formula, space group, case, theory, QTAIM charge of the Hf atom with the defect in the +2 charge state [e], QTAIM charge of the Hf atom with the defect in the +1 charge state [e], QTAIM charge of the Hf atom with the defect in the 0 charge state [e]
cubic ordered Mg0.75Cd0.25Te, P-43m, "point defect Hf_Cd, chemically ordered alloy", r2SCAN+rVV10, 1.87, 1.60, 1.28